Computed values

1. Si3CO8 (space group C2, #5): GGA-PBE volume 12.2 Å³ per atom
2. Ba2SmFe3O7 (space group Fmm2, #42): PBE+U volume 14.5 Å³ per atom